Ti3TaGa2N2 (P3m1) was studied in DFT-LDA, where its mean density of states in a window of roughly ±0.2 eV centred on EF equals 0.468 states/eV per atom.
Within r2SCAN-L, TaWMo2N4 (P-3m1) (at 12 GPa) is found to have an atomic volume of 10.0 Å³ per atom.
SiN2 (Pa-3) (+2% uniaxial strain along [111]) was studied in r2SCAN+D3(BJ), where its frequency of the lowest Γ-point optical mode (negative values denote imaginary frequencies) equals 415.6 cm⁻¹, its average electronic part of the relative permittivity equals 5.230, its orientationally averaged refractive index in the long-wavelength limit equals 2.287 and its birefringence Δn (ne − no) equals 0.028.
Within DFT-LDA, KInO2 (P6_3/mmc) is found to have a formation energy of -1.88 eV atom⁻¹.
Within PET-MAD-S 1.6 (machine-learned potential), Ca2AuO2Cl (R-3m) is found to have a single-crystal elastic constant C44 of 16.70 GPa, a ν (Hill average) of 0.341, a polycrystalline longitudinal sound velocity of 4.316 km/s, a transverse elastic wave velocity in the polycrystal of 2.121 km/s and a Debye temperature (elastic) of 265.7 K.
TiMoGe (P4/nmm) was studied in HSE06 hybrid DFT, where its compression modulus equals 187 GPa.
MgIn2Se4 (P-42m) was studied in r2SCAN meta-GGA, where its frequency of the lowest Γ-point optical mode (negative values denote imaginary frequencies) equals 55.97 cm⁻¹.
Within vdW-DF2, BaSbO3 (R-3) is found to have a frequency of the lowest Γ-point optical mode (negative values denote imaginary frequencies) of 24.06 cm⁻¹.
CaIn3Pd4 (Im-3m) was studied in PET-OMAD-S (machine-learned potential), where its atomic volume equals 17.7 Å³ per atom.
InAl3N4 (Amm2) was studied in DFT-LDA, where its atomic volume equals 11.4 Å³ per atom.
LaInS2 (R3m) was studied in GGA-PBEsol, where its Debye temperature (elastic) equals 196.8 K.
Within r2SCAN meta-GGA, RbNaTeBr4Cl2 (C2) is found to have a frequency of the lowest Γ-point optical mode (negative values denote imaginary frequencies) of 14.65 cm⁻¹.
Within optB86b-vdW, Ti3S2Se4 (P-3m1) is found to have an atomic volume of 20.5 Å³ per atom.
Ca3Ag2Al (P4/mmm) was studied in MACE-MPA-0 (machine-learned potential), where its atomic volume equals 25.7 Å³ per atom.
Within PET-OMat-S (machine-learned potential), Hf3ZrN4Se2 (Cm) is found to have a VRH shear modulus G of 82.92 GPa, a Hill-averaged Young's modulus of 210.7 GPa, a largest normal-mode wavenumber at the simulation cell's Brillouin-zone center of 665.1 cm⁻¹, an energy relative to the composition-weighted average of Hf2N2Se and Zr2N2Se in their P-3m1 forms of 0.255 meV per atom, a ν (Hill average) of 0.270 and a polycrystalline longitudinal sound velocity of 5.356 km/s.
Within PET-OMAD-S (machine-learned potential), La2InSi2 (Immm) is found to have a frequency of the lowest Γ-point optical mode (negative values denote imaginary frequencies) of 72.74 cm⁻¹.